First-principles data

Crystal & Symmetry & System & lab value & Functional & Remark & Result \\
\hline
Al1 Ga1 In3 N8 Sc3 & P2/m & - & - & r²SCAN+D3(BJ) & - & mean high-frequency relative permittivity 7.989; directionally averaged long-wavelength refractive index 2.826 \\
Pb$_3$ZnS$_4$ & C2/m & - & - & PBEsol & doubtful & mean high-frequency relative permittivity 14.68; directionally averaged long-wavelength refractive index 3.832 \\
calcium dioxide & C2/c & uniaxial [010] strain of +3%, laterally clamped & unstrained CaO2 (tetragonal, I4/mmm): refractive index 1.895 (at 589 nm) & SOGGA11 & - & mean high-frequency relative permittivity 3.195; directionally averaged long-wavelength refractive index 1.787 \\
indium monochloride & Cmcm & +0.75% biaxial strain parallel to (001) & - & PBEsol & doubtful & mean high-frequency relative permittivity 7.238; directionally averaged long-wavelength refractive index 2.690 \\
TaRb$_2$SCl$_5$ & I4mm & - & - & N12 & - & mean high-frequency relative permittivity 3.120; directionally averaged long-wavelength refractive index 1.766; optical birefringence (extraordinary minus ordinary) 0.060 \\
NbNaO$_2$ & R3m & - & - & r²SCAN+D3(BJ)-ATM & - & mean high-frequency relative permittivity 7.674; directionally averaged long-wavelength refractive index 2.770 \\
VCsOBrCl$_3$ & P1 & - & - & r2SCAN & doubtful & mean high-frequency relative permittivity 3.269; directionally averaged long-wavelength refractive index 1.808 \\
LiO$_2$Cl & C2/c & - & - & GAM & - & mean high-frequency relative permittivity 3.097; directionally averaged long-wavelength refractive index 1.760 \\
LuRb$_3$Br$_5$Cl & P1 & - & - & PBEsol & - & mean high-frequency relative permittivity 2.794; directionally averaged long-wavelength refractive index 1.671 \\
CaAl2Ge2O8 & P-3 & - & CaAl2Ge2O8 (phase not stated): refractive index 1.647 (at 589 nm, greatest principal value) & r²SCAN+D3(BJ)-ATM & - & mean high-frequency relative permittivity 2.705; directionally averaged long-wavelength refractive index 1.645; optical birefringence (extraordinary minus ordinary) -0.001 \\
BiRb$_2$CsF$_6$ & R3 & - & - & PBEsol & - & mean high-frequency relative permittivity 2.300; directionally averaged long-wavelength refractive index 1.517; optical birefringence (extraordinary minus ordinary) -0.013 \\
BeMgSn2P4 & I-42m & - & - & PBEsol & doubtful & mean high-frequency relative permittivity 11.27; directionally averaged long-wavelength refractive index 3.357 \\
K$_4$RbF$_5$ & C2/m & - & - & PBEsol & - & mean high-frequency relative permittivity 2.052; directionally averaged long-wavelength refractive index 1.432 \\
Zn$_3$MgS$_4$ & P$\bar{4}$3m & - & - & r2SCAN & - & mean high-frequency relative permittivity 4.967; directionally averaged long-wavelength refractive index 2.229; optical birefringence (extraordinary minus ordinary) 0.000 \\
Sr$_5$BaSi$_2$O$_{10}$ & Fmm2 & - & - & r2SCAN & - & mean high-frequency relative permittivity 3.303; directionally averaged long-wavelength refractive index 1.817 \\
CdNaRbTe$_2$ & I$\bar{4}$m2 & - & - & PBEsol & doubtful & mean high-frequency relative permittivity 6.408; directionally averaged long-wavelength refractive index 2.531 \\
In$_2$Ca$_2$I$_5$Cl & Amm2 & - & - & r2SCAN & - & mean high-frequency relative permittivity 4.429; directionally averaged long-wavelength refractive index 2.104 \\
HfNa$_2$Cs$_2$Te$_4$ & C222 & - & - & r2SCAN & - & mean high-frequency relative permittivity 3.806; directionally averaged long-wavelength refractive index 1.951 \\
AlIn$_3$P$_4$ & I$\bar{4}$2m & -2.4% biaxial strain parallel to (100) & - & r²SCAN+D3(BJ)-ATM & - & mean high-frequency relative permittivity 8.855; directionally averaged long-wavelength refractive index 2.976 \\
InAuTeSe & P1 & - & - & r2SCAN & doubtful & mean high-frequency relative permittivity 8.855; directionally averaged long-wavelength refractive index 2.976 \\
tetragonal Rb4OBrI & I4mm & in the K4OBrI lattice & - & r2SCAN & doubtful & mean high-frequency relative permittivity 2.851; directionally averaged long-wavelength refractive index 1.688 \\
Ga$_2$AgLiSe$_4$ & I$\bar{4}$ & - & - & r2SCAN & - & mean high-frequency relative permittivity 6.343; directionally averaged long-wavelength refractive index 2.519 \\
InRb$_2$CsBr$_4$ & P2/m & - & - & r2SCAN & - & mean high-frequency relative permittivity 2.900; directionally averaged long-wavelength refractive index 1.703 \\
tetragonal strontium hafnium oxide & I4/mcm & - & - & PBEsol & - & mean high-frequency relative permittivity 4.485; directionally averaged long-wavelength refractive index 2.118; optical birefringence (extraordinary minus ordinary) 0.034 \\